Simulation summary

Within r2SCAN+rVV10 and HSE06, triclinic Cs4Fe2S5 in P-1, #2 is found to have a static dielectric constant of 8.2.
orthorhombic LuY7O12 in I212121, #24 was studied in hybrid DFT (HSE06), where its optical dielectric constant equals 3.52, its refr. index equals 1.88, its Δn equals 0.001, its reflectance in the transparent region below the gap equals 0.093 and its optical polarizability equals 32.2 Å³ per formula unit.